Calculated properties

Within DFT-LDA, PtAu<sub>4</sub>Cu<sub>5</sub> in P4/mmm (remark: doubtful: it includes the strain energy of another functional's geometry) is found to have a ΔE<sub>f</sub> of -0.04 eV per atom. Mn<sub>3</sub>Co<sub>2</sub>IrSi<sub>6</sub> in C2/m was studied in r²SCAN+rVV10 (remark: doubtful: it includes the strain energy of another functional's geometry), where its ΔE<sub>f</sub> equals -0.35 eV per atom. Within DFT (PBEsol), Y<sub>5</sub>Sc<sub>3</sub>P<sub>8</sub> in R-3m is found to have a ΔE<sub>f</sub> of -1.61 eV per atom. Within OFR2, BaRhCu<sub>2</sub> in R3m (remark: doubtful: it includes the strain energy of another functional's geometry) is found to have a ΔE<sub>f</sub> of -0.09 eV per atom. Within HSE06 hybrid DFT, Ti<sub>4</sub>GaC<sub>2</sub>S in P-6m2 (remark: doubtful: it includes the strain energy of another functional's geometry) is found to have a ΔE<sub>f</sub> of -1.16 eV per atom. SnSeTe in C2/m was studied in DFT-LDA (remark: doubtful: it includes the strain energy of another functional's geometry), where its ΔE<sub>f</sub> equals -0.21 eV per atom. Within DFT (PBEsol), Nb<sub>8</sub>B<sub>3</sub>C in C2/m is found to have a ΔE<sub>f</sub> of -0.34 eV per atom. Within HSE06 hybrid DFT, Sc5In2Al in I4/mmm (remark: doubtful: it includes the strain energy of another functional's geometry) is found to have a ΔE<sub>f</sub> of -0.37 eV per atom. Within DFT (PBEsol), Fe<sub>2</sub>Si<sub>3</sub>Ge<sub>5</sub>As<sub>3</sub>P<sub>5</sub> in P1 is found to have a ΔE<sub>f</sub> of -0.20 eV per atom. Within DFT-LDA, Y<sub>10</sub>FeNiTe<sub>8</sub> in P4/m (remark: doubtful: it includes the strain energy of another functional's geometry) is found to have a ΔE<sub>f</sub> of -1.12 eV per atom. Sc<sub>2</sub>Te<sub>3</sub> in R-3c was studied in r2SCAN meta-GGA, where its ΔE<sub>f</sub> equals -1.42 eV per atom. Ti2Br4ICl in Pm was studied in PET-OMat-S (machine-learned potential) (remark: doubtful: it includes the strain energy of another functional's geometry), where its ΔE<sub>f</sub> equals -1.39 eV per atom. Ag<sub>3</sub>Sc<sub>2</sub>AlO<sub>6</sub> in C2/m was studied in DFT (PBEsol), where its ΔE<sub>f</sub> equals -2.23 eV per atom. A 2D slab of Pb<sub>2</sub>Bi<sub>2</sub>S<sub>5</sub> in P-3m1 (1L) was studied in LAK (remark: doubtful: it includes the strain energy of another functional's geometry), where its ΔE<sub>f</sub> equals -0.52 eV per atom. Nb<sub>6</sub>IrAu in Pm-3 was studied in HSE06 hybrid DFT, where its ΔE<sub>f</sub> equals -0.33 eV per atom. Sc<sub>6</sub>ReO<sub>12</sub> in R-3 was studied in r2SCAN meta-GGA, where its ΔE<sub>f</sub> equals -3.41 eV per atom.